DFT-PBEsol run on InCuGa₂O₄ in P6̄m2, Cd substitutional on Ga (CdGa), on 1 of 8 sublattice sites finished: substitution energy = 3.48 eV
DFT-PBE run on Pb₃Sn₂S₄Se in Cm, Bi substitutional on Sn (BiSn) (next to 3 S and 3 Se), on 1 of 6 sublattice sites finished: substitution energy = 0.67 eV
PET-OMat-S (machine-learned potential) run on Nb2TiMoN4 in P-3m1, W substituting for Ti, 1 in 4 finished: substitution energy = 2.38 eV
DFT-r2SCAN run on Hf₂Nb₃WN₆ in P3m1, Ta substitutional on W (TaW), on 1 of 4 sublattice sites (remark: doubtful: it includes the strain energy of another functional's geometry) finished: substitution energy = -2.95 eV
DFT-r2SCAN run on TiSi in Cmmm, Zr substituting for Ti, 1 in 16 finished: substitution energy = 0.15 eV
DFT-PBE run on rock-salt AgCl, I substitutional on Cl (ICl), on 1 of 16 sublattice sites finished: substitution energy = 0.36 eV
PET-OMat-S+D3(BJ) (machine-learned potential) run on ordered Ge₀.₅Si₀.₅C in P6̄m2, Al substitutional on Ge (AlGe), on 1 of 9 sublattice sites (remark: doubtful: it relaxed to a cell whose proportions differ from the given one's by over 8%) finished: substitution energy = 0.09 eV
DFT-PBE run on defect chalcopyrite ZnGa2Te4 in I-4, Pb substituting for Ga (site 1 of 2), 1 in 10 (remark: doubtful) finished: substitution energy = 1.01 eV
SevenNet-0 (machine-learned potential) run on TiTaAl₆ in Cmmm, In substitutional on Al (InAl) (site 3 of 3), on 1 of 24 sublattice sites finished: substitution energy = 0.88 eV
PBE+D3(BJ) run on InSb3Se2Te4 in P1, S substituting for Se (next to 1 In and 2 Sb), 1 in 6 finished: substitution energy = -0.05 eV
PET-OMat-S (machine-learned potential) run on B1 CdS, P substitutional on S (PS), on 1 of 16 sublattice sites finished: substitution energy = 1.92 eV
DFT-r2SCAN run on ordered Mg₀.₅Cd₀.₅S₀.₅Se₀.₅ in P3m1, In substitutional on Cd (InCd), on 1 of 9 sublattice sites (remark: doubtful: it includes the strain energy of another functional's geometry) finished: substitution energy = 1.15 eV
MS2 run on YNi₂Si₂ in I4/mmm, Al substitutional on Si (AlSi), on 1 of 10 sublattice sites (remark: doubtful: it includes the strain energy of another functional's geometry) finished: substitution energy = 0.63 eV
DFT (LDA) run on Ga4Te3Se in P-3m1, Sb substituting for Te (site 3 of 3), 1 in 18 (remark: doubtful: it includes the strain energy of another functional's geometry) finished: substitution energy = 0.98 eV
PET-OMat-S (machine-learned potential) run on AlB₂P₃ in P3m1, Pb substitutional on Al (PbAl), on 1 of 4 sublattice sites finished: substitution energy = 3.02 eV
DFT-PBE run on rutile-type IrO₂, F substitutional on O (FO), on 1 of 16 sublattice sites finished: substitution energy = 0.35 eV